DFT results

Sr$_{2}$BiCoTi$_{2}$O$_{9}$ (P3c1, #158)
functional: r²SCAN+rVV10
mean atomic volume: 11.4 Å³ per atom